| compound | symmetry | case | method | softest optical mode frequency at q = 0 (negative if unstable) [cm⁻¹] |
|---|---|---|---|---|
| CdHgS2 | P3m1 | -0.75% biaxial strain in the (0001) plane | LDA | 28.50 |
| fluorite-type YH₂ | - | - | AM05 | 937.9 |